DFT results

r2SCAN+rVV10 predicts that the reaction SiH3(NSi2H6) → SiH2(NSi2H6)* + H* at a full inhibitor layer of aniline (bound by aniline → C6H6N* + ½ H2; 5.4 per nm²), less one molecule per cell, on bare copper(111) (slab cell with a surface area of 1.48 nm²) (remark: an unconfirmed saddle) has an atoms-in-molecules (AIM) charge of the reacting Cu atom at the transition state of -0.06 e, an atoms-in-molecules (AIM) charge of the reacting Si atom at the transition state of 2.27 e and an atoms-in-molecules (AIM) charge of the reacting H atom at the transition state of -0.32 e.